O vacancy with 2 neighboring O replaced by 2 N, near the a-HfO2/a-In3GaZn2O8 interface, z = 0.1 Å into amorphous HfO2, with z = 0 at interface 1 by HISS (remark: one site in one model; shallow levels aren't counted; the defect moves or rebonds away from this site; includes a wider rearrangement of the stack) => energetically favored charge state with the Fermi level at the top of the valence band of amorphous In3GaZn2O8 4 e, stable defect charge for the Fermi level at the bottom of the conduction band of amorphous In3GaZn2O8 0.00 e
an O vacancy with 2 N in place of 2 O beside it near the interface of amorphous Al2O3 on amorphous In3GaZn2O8, 0.4 Å into the amorphous In3GaZn2O8 from interface 1 by HSE06 (remark: one site in one model; shallow levels aren't counted; includes a wider rearrangement of the stack) => energetically favored charge state with the Fermi level at the top of the valence band of amorphous In3GaZn2O8 4 e, stable defect charge for the Fermi level at the bottom of the conduction band of amorphous In3GaZn2O8 0.00 e